WVSe2Te2, freestanding sheet, ε_xx = +6%, other strain components zero, x ∥ shortest lattice vector by PBEsol → density of states within about 0.2 eV of the Fermi energy 0.549 states/eV per atom, uniaxial membrane stress (negative in compression) 3.097 N/m
Mg3Sb2As2P2 in Cmm2, #35, +1% strain along [010], no Poisson relaxation by vdW-DF-cx → density of states within about 0.2 eV of the Fermi energy 0.229 states/eV per atom
Ca2Ge in P63/mmc, at 2 GPa by TPSS → density of states within about 0.2 eV of the Fermi energy 0.079 states/eV per atom
HfVN2 in P-6m2 by PBEsol → density of states within about 0.2 eV of the Fermi energy 0.465 states/eV per atom, average electron speed at the Fermi level 3.072 10⁵ m/s
B2 MgY in Pm-3m by r2SCAN → density of states within about 0.2 eV of the Fermi energy 1.123 states/eV per atom, average electron speed at the Fermi level 3.595 10⁵ m/s
CuPt-type PtAg by PBE → density of states within about 0.2 eV of the Fermi energy 0.417 states/eV per atom, average electron speed at the Fermi level 8.177 10⁵ m/s
CuBiOTe in P4/nmm, #129 by WC (remark: doubtful) → density of states within about 0.2 eV of the Fermi energy 0.103 states/eV per atom
dihafnium sulfide in P63/mmc, #194, P = 8 GPa by LDA (remark: doubtful: the average over energy may be far from the value at the Fermi level itself, and can even change the other way) → density of states within about 0.2 eV of the Fermi energy 0.412 states/eV per atom
ordered Hf0.2Ti0.8N in Immm, #71, P = 12 GPa by RPBE → density of states within about 0.2 eV of the Fermi energy 0.389 states/eV per atom
SnZnO2 in R-3m, #166, P = 12 GPa by PBEsol → density of states within about 0.2 eV of the Fermi energy 0.147 states/eV per atom
RuCoPtSi6 in P3m1, #156 by PBEsol → density of states within about 0.2 eV of the Fermi energy 0.352 states/eV per atom
RuNi3Si4 in Pm, #6, biaxially strained by +0.5% in the (001) plane by r2SCAN → density of states within about 0.2 eV of the Fermi energy 0.212 states/eV per atom
PtWSe4 in P2/m, #10 by r2SCAN → density of states within about 0.2 eV of the Fermi energy 0.507 states/eV per atom
β-tin-type InSb in I-4m2 by LDA → density of states within about 0.2 eV of the Fermi energy 0.395 states/eV per atom, average electron speed at the Fermi level 12.28 10⁵ m/s
NaZn2Ge2 in I4/mmm, +2% uniaxial strain along [001] by LDA → density of states within about 0.2 eV of the Fermi energy 0.181 states/eV per atom, elastic strain energy 2.566 meV atom⁻¹, uniaxial stress σ (positive in tension) 2.485 GPa
KTaSe3 in Pm-3m, #221 by PBE → density of states within about 0.2 eV of the Fermi energy 0.432 states/eV per atom